We ran DFT (r2SCAN) on I3 O9 Sm1 in P21/c (remark: 4f moments left out) and found that its magnetic moment is 0.0 μB/atom.